First-principles data

crystal	space group	case	theory	remark	result
CrPt3Se8	P2/m, no. 10	-	rev-vdW-DF2	-	average layer spacing d_avg 5.109 Å
Li2BaMgAs2O8	P-3	-	DFT (PBEsol)	-	atomic volume 12.1 Å3/atom
YIn2AlO6	R3, no. 146	-	DFT (r2SCAN)	-	excess enthalpy over a mechanical mixture of R3 Y3AlO6 and R3 In3AlO6 14.37 meV/atom
CsHgF3	P4/mmm, no. 123	neutral hydrogen interstitial, under +2% of biaxial strain in the (001) plane, 30-atom cell	HSE06@PBE	-	computed maximum bandgap in the neighbourhood of the Fermi energy 2.359 eV; computed E_LUMO − E_HOMO 2.359 eV; total spin moment per cell 1 μ_B; largest atomic spin magnetic moment 0.249 μ_B
Y3In2Al2GaN8	Cm, no. 8	zirconium-on-yttrium substitution (site 3 of 3), 1 in 6	PET-MAD-S 1.6+D3(BJ) (machine-learned potential)	-	ΔE_sub -0.65 eV
Nb6SiC2N3	Amm2, no. 38	-	PET-MAD-S 1.6 (machine-learned potential)	doubtful: the cell and its end members may not have kept one structure	excess enthalpy over a mechanical mixture of Amm2 Nb2CN and Amm2 Nb2SiN 98.14 meV/atom
PbSnTe2(110) surface	P4/mmm, no. 123	12.7 Å film	CHGNet 0.3.0 (machine-learned potential)	-	surface energy γ 0.05 J m-2
TaNbC2	C2/m, no. 12	-	SevenNet-0 (machine-learned potential)	-	bulk elastic modulus 303 GPa